Simulation summary

When BaRuO4 (space group I4_1/amd, #141) is calculated with HSE06, the theoretical smallest direct gap is 2.571 eV, the largest spin moment on one atom is 1.117 μB and the median energy of the optical transitions is 8.115 eV.

We ran DSH on Na4SeO5 (space group I4) and found that its theoretical smallest direct gap is 6.194 eV.

When ZnNbVO6 (space group Cm) (-1% uniaxial strain along [100]) is calculated with mTASK, the theoretical smallest direct gap is 3.255 eV.

We ran r²SCAN0 on C12H6N2O2S2 (space group P2_1/c, #14) (P = 6 GPa) and found that its theoretical smallest direct gap is 2.195 eV.

When Bi4SnSe4 (space group C2/m, #12) is calculated with HSE06 (remark: doubtful: the gap is so narrow that the bands may be crossed or inverted), the theoretical smallest direct gap is 0.119 eV.

When Na2HgSiS3Se (space group Cm) is calculated with BEEF-vdW, the theoretical smallest direct gap is 1.460 eV.

When NiZnC4N4 (space group P42/mcm) is calculated with HSE06, the theoretical smallest direct gap is 5.401 eV.

When NaAlSe2 (space group I-42d, #122) is calculated with DD-PBE0, the theoretical smallest direct gap is 4.248 eV.

We ran r²SCANh on YbI2 (space group Pnnm) (+3.6% shear strain between [001] and [100]) (remark: 4f levels left out) and found that its theoretical smallest direct gap is 4.707 eV and its median energy of the optical transitions is 8.020 eV.

We ran r²SCAN on LaVS4 (space group I4_1/a, #88) and found that its theoretical smallest direct gap is 0.980 eV.

We ran GW (G0W0 from r²SCAN) on C4H20B4Cl2N2O6 (space group P-1, #2) (ε = +2.4% along [010], all other strain components zero) and found that its theoretical smallest direct gap is 7.279 eV.

When antiperovskite Ca3SnO (+0.75% isotropic strain within the (110) plane) is calculated with QSGW, the theoretical smallest direct gap is 0.786 eV.

We ran LDA on TiSHBr (space group R3m) (on the lattice of TiSHCl) and found that its theoretical smallest direct gap is 1.435 eV.

We ran r²SCAN on MgGa2O4 (space group Cmce, #64) and found that its theoretical smallest direct gap is 2.553 eV.

When SnGe3Si6 (space group Imm2, #44) is calculated with AM05 (remark: doubtful: the gap is so narrow that the bands may be crossed or inverted), the theoretical smallest direct gap is 0.075 eV.

Experiment gives Ba2OTe (P4/nmm) an optical gap of 3.0 eV (approximate value). We ran SCAN0 on Ba2OTe (space group P4/nmm, #129) and found that its theoretical smallest direct gap is 3.530 eV and its median energy of the optical transitions is 7.401 eV.

When Rb2CuAgHfTe4 (space group C222) is calculated with HSE06, the theoretical smallest direct gap is 2.462 eV.

We ran optB88-vdW on As2STe2 (space group R-3m, #166) (fixed Sc2STe2 cell) and found that its theoretical smallest direct gap is 0.662 eV.

We ran rSCAN on Mg2CdZnS4 (space group Cm) and found that its theoretical smallest direct gap is 2.611 eV.

When Bi3NbO7 (space group C222_1, #20) (+0.8% isotropic strain within the (010) plane) is calculated with GW (G0W0 from r²SCAN), the theoretical smallest direct gap is 3.045 eV.

When RbNa2Au3BiP (space group R3m, #160) is calculated with SCAN, the theoretical smallest direct gap is 0.709 eV.

We ran r²SCAN on CdSc2SnO6 (space group R3, #146) (uniaxially strained by +1% along [0001]) and found that its theoretical smallest direct gap is 3.287 eV.

We ran optB88-vdW on Sr4Li4AsPBi2 (space group P-6m2, #187) and found that its theoretical smallest direct gap is 1.069 eV.

When AlSiTaO6 (space group P4_2nm, #102) is calculated with GW (G0W0 from r²SCAN), the theoretical smallest direct gap is 4.410 eV.